First-principles data

- β-MgMoO₄, Ag(Mo) (site 1 of 2), site fraction 1/4: mBJ net spin magnetization integrated over the cell 3 Bohr magnetons, largest on-site spin moment 0.753 Bohr magnetons
- Co1 Fe2 Ni8 Pt1 (#10): HISS DOS near EF (about ±0.4 eV) 0.279 states/eV per atom, near-EF spin polarization -37.58 %, largest on-site spin moment 3.408 Bohr magnetons
- Ca2 In1 Zn3 (#8): MACE-MPA-0 (machine-learned potential) ΔHf -0.34 eV/atom
- Cd1 Hg2 Se3 (#9), Ga(Hg) (site 2 of 2), site fraction 1/12: r2SCAN lattice parameter a 7.536 Å, unit cell dimension b 13.06 Å, c 7.553 Å, average nearest-neighbor distance at the 4-coordinate dopant site 2.456 Å, ΔV_atom/V_atom -0.366 %
- Cu1 Ga3 Pd4 Y2 (#21), Li(Pd) (site 2 of 3), site fraction 1/12: r2SCAN DOS near EF (about ±0.4 eV) 0.506 states/eV per atom
- Fe12Ga2SiGe (I4/mmm): EV93 computed Eg 0.00 eV
- C1 Nb1 V1(0 1 0) slab (#12), film 4.5 angstroms in thickness: HISS workfunction 3.47 eV
- As1 N1 V2 (#194): r2SCAN-L DOS near EF (about ±0.2 eV) 0.813 states/eV per atom
- HfZr2SSe5 (P3m1), As substituting for Se (site 3 of 5), 1 in 20: OFR2 (remark: doubtful: it includes the strain energy of another functional's geometry) energy of substitution 2.11 eV
- Co1 Cu2 Ni1 (#187): r2SCAN net magnetization 0.52 μ_B/atom
- La1 Mg1 Sn1 (#189), Zr(La), site fraction 1/9: r2SCAN energy of substitution 1.47 eV
- delafossite YCuO₂ (#166), Rh(Cu), 14.3% Rh doping: r2SCAN net spin magnetization integrated over the cell 2 Bohr magnetons
- Al1 C1 Hf3 N1 (#164), V(Hf)⁰ (next to 6 C), 48-atom supercell, referenced to the pure elements: BEEF-vdW (remark: doubtful: it includes the strain energy of another functional's geometry) defect formation enthalpy ΔHf 7.47 eV
- Br1 Cl5 Cs2 Ge1 (#107): r2SCAN+SOC directional harmonic mean hole mass ⟨1/mh*⟩⁻¹ 1.741 m₀
- Au1 Ga2 Rh1 Sr1 (#129), Rh(Au)⁰, periodic cell with 30 atoms: HSE06 DOS near EF (about ±0.4 eV) 0.331 states/eV per atom
- Hf5TiRh4 (P4/mmm), (110) surface, 9.2 Å film: r2SCAN mean nearest-neighbour (NN) spacing 2.710 Å, film thickness (nucleus to nucleus) 7.068 Å, smallest interatomic separation 2.598 Å
- Ba1 Ir8 P4(1 1 0) slab (#87), film 7.3 angstroms in thickness: r2SCAN surface energy per unit area 1.85 J/m2
- Pt1 U1(11-20) slab (#166), film 8.5 angstroms in thickness: HSE06 (remark: doubtful: it includes the strain energy of another functional's geometry) surface energy per unit area 1.12 J/m2
- Cd2 Pb3 S5 (#12): WC computed maximum bandgap in the neighbourhood of the Fermi energy 0.783 eV, computed E_LUMO − E_HOMO 0.783 eV
- orthorhombic perovskite ZnGeO₃, In(Ge), site fraction 1/8: LDA (remark: doubtful: it includes the strain energy of another functional's geometry) energy of substitution 2.69 eV
- Zr5NbB3C2 (C2/m): PBEsol ΔHf -0.63 eV/atom
- In1 Lu2 Ni2, (100) thin film, ~7 Å thick, outermost Lu replaced by Y: optB88-vdW DOS near EF (about ±0.2 eV) 0.780 states/eV per atom
- Cl6 Re1 Tl2 (#225), Cd(Tl), site fraction 1/8: r2SCAN (remark: not the ground state; doubtful: the cell's symmetry or starting geometry may have kept it from a lower structure) energy of substitution 1.80 eV
- Bi1 F1 Se2 Sr1 (#129): MS-PBEl computed minimum direct band gap 0.601 eV